First-principles data

- orthorhombic W$_{2}$MoO$_{9}$ (Cmmm, no. 65): DFT (PBEsol) arithmetic mean of the Voigt and Reuss shear moduli 113.1 GPa, polycrystalline Young's modulus (Hill) 280.5 GPa
- monoclinic MgPdTe$_{4}$ (P2$_{1}$/c, no. 14): SevenNet-0 (machine-learned potential) arithmetic mean of the Voigt and Reuss shear moduli 7.65 GPa, polycrystalline Young's modulus (Hill) 21.63 GPa, Poisson's ratio (Hill) 0.414, polycrystalline longitudinal sound velocity 2.820 km s⁻¹, isotropic aggregate V$_{S}$ 1.080 km s⁻¹, Debye temperature from elastic constants 121.5 K
- trigonal InAl$_{2}$P$_{3}$ (P3m1, no. 156): DFT (PBE) arithmetic mean of the Voigt and Reuss shear moduli 40.69 GPa, polycrystalline Young's modulus (Hill) 103.2 GPa, elastic stiffness c11 135.5 GPa, elastic stiffness c12 47.10 GPa, elastic stiffness c13 39.07 GPa
- monoclinic Hf$_{5}$Ti$_{3}$N$_{8}$ (C2/m, no. 12): MACE-MPA-0 (machine-learned potential) arithmetic mean of the Voigt and Reuss shear moduli 134.9 GPa, polycrystalline Young's modulus (Hill) 345.4 GPa, Poisson's ratio (Hill) 0.280, polycrystalline longitudinal sound velocity 6.380 km s⁻¹, isotropic aggregate V$_{S}$ 3.525 km s⁻¹, Debye temperature from elastic constants 526.2 K
- cubic BaSi$_{2}$ (P4$_{3}$32, no. 212): DFT (PBE) arithmetic mean of the Voigt and Reuss shear moduli 34.09 GPa, polycrystalline Young's modulus (Hill) 84.18 GPa, elastic stiffness c11 85.34 GPa, elastic stiffness c12 36.60 GPa, elastic stiffness c44 42.70 GPa, Poisson's ratio (Hill) 0.234
- orthorhombic LiBiSCl$_{2}$ (Cmcm, no. 63): PBE+D3(BJ) arithmetic mean of the Voigt and Reuss shear moduli 21.35 GPa, polycrystalline Young's modulus (Hill) 54.01 GPa, Poisson's ratio (Hill) 0.265, polycrystalline longitudinal sound velocity 3.670 km s⁻¹, isotropic aggregate V$_{S}$ 2.075 km s⁻¹
- monoclinic BaPdZnAs$_{2}$ (C2/m, no. 12): PET-OMAD-S (machine-learned potential) arithmetic mean of the Voigt and Reuss shear moduli 23.10 GPa, polycrystalline Young's modulus (Hill) 61.20 GPa, Poisson's ratio (Hill) 0.325, polycrystalline longitudinal sound velocity 3.547 km s⁻¹, isotropic aggregate V$_{S}$ 1.808 km s⁻¹, Debye temperature from elastic constants 216.7 K
- rhombohedral In$_{2}$GaAlO$_{6}$ (R3, no. 146): SevenNet-l3i5 (machine-learned potential) arithmetic mean of the Voigt and Reuss shear moduli 77.21 GPa, polycrystalline Young's modulus (Hill) 202.7 GPa, elastic stiffness c11 311.9 GPa, elastic stiffness c12 144.3 GPa, elastic stiffness c13 109.6 GPa, elastic stiffness c33 280.5 GPa